Calculated properties

NiCo6Al (P4/mmm, no. 123); MACE-MPA-0 (machine-learned potential); elastic constant C44: 128.8 GPa; Poisson's ratio (Hill average): 0.300